First-principles data

Crystal; Symmetry; Method; Bulk elastic modulus [GPa]
Ir3Cu; P4/mmm, No. 123; PBEsol; 309
Zr6MoWN12; Cm; PET-OMat-S (machine-learned potential); 170
Fe6CoPt2Ni; P4mm; SevenNet-l3i5 (machine-learned potential); 170
Ni2AlSi2Ge; P21, No. 4; SevenNet-l3i5 (machine-learned potential); 139
Sc2RhGa3; P63/mmc, No. 194; PET-OMat-S (machine-learned potential); 105
Al6As5N; P31m, No. 157; PBEsol; 85
Mo4S2TeSe5; Pm; r2SCAN+rVV10; 50
Hg4S3Se; Pmn21; PET-OMat-S (machine-learned potential); 47
Sc2PdAg; P4/mmm, No. 123; PBEsol; 105
MgAs2P2; P21/c, No. 14; PET-OMat-S (machine-learned potential); 48
CuV2F12; P-1, No. 2; PET-OMat-S+D3(BJ) (machine-learned potential); 19
IrBiP; P21/c, No. 14; PBEsol; 145
MoCo3Ni4; I4/mmm; EAM (force field); 162
Zr6CoIn2; P-62m, No. 189; PBEsol; 108
Cd4Zn2SeS3Te2; Cm, No. 8; Stillinger-Weber (force field); 65
Nb2Co2GaSb; I-42d, No. 122; MACE-MPA-0 (machine-learned potential); 174
Ca2Mn2P2N; C2/m, No. 12; PBEsol; 101
Ta4Co3Ir3Al6; Fmm2, No. 42; PET-OMat-S (machine-learned potential); 185
HfZr7N8O4; Imm2; MACE-MPA-0+D3(BJ) (machine-learned potential); 138
Ga3AlP2As2; Fmm2, No. 42; r²SCAN; 81
RuRhNiAl3; P4mm, No. 99; N12; 203
MgIrGe; P-62m; PBEsol; 154
Be2Cd2SnPb3As8; C2; PET-OMAD-S (machine-learned potential); 53
Mg5LaAg4; P4/mmm; PET-MAD-S 1.6 (machine-learned potential); 53